r2SCAN predicts that the (0 0 1) surface of triclinic CoFe3Si4 [P1] has a surface energy of 2.3 J/m².

HSE06 predicts that monoclinic NbTaAl2Na4O10 [Pm] has a calculated band gap of 3.8 eV.

r2SCAN predicts that AgZn2GaSe4 [I-42m] has an energy of formation of -0.7 eV per atom.

r2SCAN predicts that cubic Al2Lu3B3O12 [Ia-3d] has a calculated band gap of 3.6 eV.

AMSET without the carriers' screening of phonons (r2SCAN's bands fitted to HSE06's, with spin-orbit coupling) gives tetragonal CdHg2MgTe4 [I-42m] a share of polar phonons in the pure crystal's scattering of holes at 300 K of 97 %, a ratio of the best axis's peak power factor with holes at 300 K by AMSET to the worst axis's at that doping of 1.1, a peak power factor with holes at 300 K by AMSET along the best axis of 7.0 μW/(cm K²), a conductivity with 10¹⁹ holes per cm³ at 300 K by AMSET of 49 S/cm and a mobility with 10¹⁹ holes per cm³ at 300 K by AMSET of 30 cm²/(V s).

PBEsol gives rhombohedral Ta2SrNaO6 [R-3] a net moment of 0.0 μB per atom.

r2SCAN+U gives orthorhombic TiCuO3 [Imm2] a density of 5.22 g/cm³ and an energy above competing phases of 86 meV/atom.

Boltzmann equation in PET-MAD, on a structure that the potential relaxed and DFT didn't predicts that orthorhombic Pt3CaO6 [Cmmm] (temperature: 300) has a share of the lattice thermal conductivity that is tunnelling between modes at 300 K by the Boltzmann equation in a learned potential of 0.48 %, a share of the heat-carrying phonons' scattering that is by four-phonon collisions at 300 K by the Boltzmann equation in a learned potential of 4.5 %, a free path beyond which half of the heat is carried at 300 K by the Boltzmann equation in a learned potential of 162.7 nm, a lattice thermal conductivity along a at 300 K by the Boltzmann equation in a learned potential of 45.61 W/(m K), a lattice thermal conductivity along b at 300 K by the Boltzmann equation in a learned potential of 34.02 W/(m K) and a lattice thermal conductivity along c at 300 K by the Boltzmann equation in a learned potential of 53.87 W/(m K).

HSE06 gives MgAl2SiN4 [Pmn21] a calculated band gap of 5.7 eV.

strained cells' levels (r2SCAN, without spin-orbit coupling) gives cubic NiScAs [F-43m] (temperature: 300, bands: hse06, carriers: holes, doping: 19) a holes' deformation potential of 2.2 eV.

r2SCAN+DMFT at 600 K with no U on the anions and a fixed double counting predicts that rhombohedral Ti3Ni5O12 [R3] (double counting: fixed, bands: r2scan, kelvin: 600, wavelength: 633) has a reflectance at 633 nm by DMFT of 24 %, an absorption coefficient at 633 nm by DMFT of 12.4 per μm, a photon energy at which an insulator's absorption reaches 5 per μm by DMFT of 0.8 eV and a solar absorptance of an insulator's 200 nm film by DMFT of 84 %.

r2SCAN predicts that cubic PbSr3O4 [Pm-3m] has a density of 6.41 g/cm³, an energy above competing phases of 26 meV/atom and a cohesive energy of 4.95 eV/atom.

the Bethe-Salpeter equation for an X-ray absorption spectrum (on r2SCAN's bands) predicts that monoclinic K5O2Br3 [C2/m] has a cross-section at the first peak of the O K edge by the Bethe-Salpeter equation of 5.42 Mb.

r2SCAN+rVV10 predicts that hexagonal Be3Ni2Zr [P6/mmm] has a bulk modulus of 165 GPa.

r2SCAN+rVV10 gives tetragonal Ga2Nb2Ta [P4/mbm] a density of 10.18 g/cm³, an energy above competing phases of -26 meV/atom, a cohesive energy of 6.01 eV/atom and a states at Fermi level of 0.35 per eV per atom.

HSE06 gives rhombohedral Hf6CCl12 [R-3] a calculated least direct gap of 1.16 eV.

r2SCAN gives orthorhombic In2YN3 [Cmc2_1] a net moment of 0.0 μB per atom.

r2SCAN, for the best-conducting or the mean polarisation predicts that tetragonal WV2Sr3O9 [P4/mmm] has an energy of the lowest plasmon for the best-conducting or the mean polarisation of 1.62 eV.

HSE06+D3 predicts that rhombohedral NdTlO3 [R-3] has an energy of formation of -2.0 eV per atom.

r2SCAN predicts that orthorhombic AlCr2B2 [Cmmm] has a density of 5.40 g/cm³, an energy above competing phases of -12 meV/atom, a cohesive energy of 4.98 eV/atom and a states at Fermi level of 0.56 per eV per atom.

r2SCAN+rVV10 predicts that orthorhombic CdKCl3 [Pnma] has a net moment of 0.0 μB per atom.

r2SCAN+rVV10 gives rhombohedral MgSi2As2Br2 [R-3m] a bulk modulus of 30 GPa.

r2SCAN predicts that As2Te2S [R-3m] has an electronic permittivity by r2SCAN of 36.79.

r2SCAN predicts that tetragonal Cu4SiS5 [I-4] has a least plasma energy over polarisations of 2.55 eV, a ratio of the second-greatest to the greatest of the three principal plasma energies of 0.90, a share of sunlight that a flat surface absorbs of 64 %, a transmittance of daylight through a film 10 nm thick of 89 %, a plasmonic quality −ε1/ε2 at 633 nm of 0.00 and a reflectance at 633 nm of 4 %.

r2SCAN predicts that Al3CP3ON6 [P-6] has a calculated band gap of 1.5 eV.

r2SCAN gives orthorhombic Bi2GeO5 [Cmc2_1] an energy of formation of -1.5 eV per atom.

r2SCAN+rVV10 gives monoclinic Al2Cu2Te3Se [C2] a volume of 26 Å³ per atom.

r2SCAN predicts that Sr21La6O26 [P1] has a net moment of 0.0 μB per atom.

r2SCAN gives the (1 1 0) surface of orthorhombic OsS2 [Pnnm] a surface energy of 1.5 J/m².

r2SCAN gives the (201) surface of Rb3Au7 [Cmmm] a surface energy of 0.4 J/m².

r2SCAN+rVV10 gives trigonal AlPt2Ta18Sb3 [P-3] a density of 15.81 g/cm³, an energy above competing phases of 63 meV/atom, a cohesive energy of 7.50 eV/atom and a states at Fermi level of 0.89 per eV per atom.

Boltzmann equation in PET-MAD, on a structure that the potential relaxed and DFT didn't, with Cu's mass set to 7 gives CuBe2GaSe4 [I-4] (temperature: 300, mass of: Cu, mass: 7.0) a mean lattice thermal conductivity at 300 K by the Boltzmann equation in a learned potential, with one element's mass changed of 24.83 W/(m K), a lattice thermal conductivity in its best direction at 300 K by the Boltzmann equation in a learned potential, with one element's mass changed of 25.75 W/(m K), a lattice thermal conductivity in its worst direction at 300 K by the Boltzmann equation in a learned potential, with one element's mass changed of 23.01 W/(m K), a ratio of the best direction's lattice thermal conductivity to the worst's at 300 K by the Boltzmann equation in a learned potential, with one element's mass changed of 1.12, a mean lattice thermal conductivity with one isotope of each element at 300 K by the Boltzmann equation in a learned potential, with one element's mass changed of 27.28 W/(m K) and a mean width of the phonons, as a share of their frequency, at 300 K by the Boltzmann equation in a learned potential, with one element's mass changed of 0.63 %.